First-principles data

## Mo3TiAlN6 in P6322
linear response in PBEsol results
electron-phonon coupling constant λ: 0.70